DFT results

The (21-30) surface of NiSn (P63/mmc) (no spin) was studied in r²SCAN, where its workfunction equals 4.58 eV.